Computed values

| crystal | system | method | remark | result |
|---|---|---|---|---|
| the gas-phase dissociative electron attachment e⁻ + SiCl(NMe2) → SiCl⁻ + NMe2 | - | PBE0-D3(BJ)//ωB97X-D3(BJ) | not checked against measurements | thermochemical onset at 0 K 2.60 eV |
| polar orthorhombic (Pca21) Hf₀.₅Zr₀.₅O₂ with Ce on 6.25% of the cation sites | (111) film at 0% biaxial strain, one quasi-random Hf15Zr15Ce2O64 cell, uniform polarization reversal through the tetragonal structure | DFT-r2SCAN | the same calculation in r2SCAN+rVV10 missed its lab check; real films switch at far lower fields | homogeneous-switching coercive field from the path's steepest slope, forward 11.9 MV/cm; ideal coercive field from the steepest point of the switching energy profile, backward 11.9 MV/cm |
| OH-covered bixbyite-type In₂O₃(111) with 3.4 nm⁻² bridge-bonded OH, after one-for-one Cl-for-OH exchange of 2.3 OH nm⁻² | reaction OH(surface) + HCl(g) → Cl(surface) + H2O(g), 1.78 nm² cell | r²SCAN+rVV10 | not checked against measurements | mean energy change of the reaction on going from zero to this coverage -0.90 eV; mean reaction energy between 1.1 nm⁻² and this coverage -0.76 eV |
| dissociation of an adsorbed C6 chain into CCCC* and C2* on the Al/Ir-terminated IrAl(110) surface | chain-C6: a chain of bare carbon atoms | RPBE//rev-vdW-DF2 | - | energy barrier for the surface reaction from the adsorbed initial state 1.45 eV |
| acetylacetone (enol) adsorbed on bare β-Si3N4(0001) | coverage 0.67 per nm², intact | RPA+rSE@PBEsol//r²SCAN+rVV10 | not checked against measurements; the surface is metastable, as it has a lower form; at best metastable, as a reacted form is lower in r2SCAN+rVV10 | energy of adsorption, negative when adsorption is favorable -3.77 eV |
| formation of the MnOBr⁺/Br⁻ ion pair (cation rearranged) in electron collisions with free MnOBr₂ molecules | - | CCSD(T)//ωB97X-D3(BJ) | not checked against measurements; some of this molecule's thresholds have a large triples correction; spin-contaminated | thermochemical onset at 0 K 8.59 eV |
| amorphous mixed oxide of indium, gallium and zinc in the atomic proportions 3:1:2 | Zn atom (neighbours O at 1.90, 1.97 and 1.99 Å; nearest metal Ga at 2.68 Å; 1.96 Å from the defect) at an O vacancy (charge +1; the missing O was bonded to 1 In, 1 Ga and 2 Zn; nearest metals Ga at 1.9 Å, Zn at 2.0 Å, Zn at 2.4 Å, In at 2.6 Å and In at 3.4 Å) | LAK on r²SCAN geometries | not checked against measurements; a learned potential made the glass; the isotropic part lacks core polarization; this form is never the stable one in HSE06 | isotropic HFCC of ⁶⁷Zn 173 MHz; ⁶⁷Zn HFC tensor principal value of least magnitude 161 MHz; ⁶⁷Zn HFC tensor principal value of intermediate magnitude 163 MHz; zinc-67 principal hyperfine parameter A of largest magnitude 196 MHz |
| N + Ru system (two neutral atoms in free space) | lowest electronic state found, relative to the separate atoms | scalar-relativistic MP2 | not checked against measurements | two-body interaction energy at 0.15 Å separation 10108.7 eV; two-body interaction energy at 0.2 Å separation 5952.7 eV; two-body interaction energy at 0.25 Å separation 3745.1 eV; two-body interaction energy at 0.3 Å separation 2446.5 eV; two-body interaction energy at 0.35 Å separation 1659.3 eV; two-body interaction energy at 0.4 Å separation 1167.2 eV |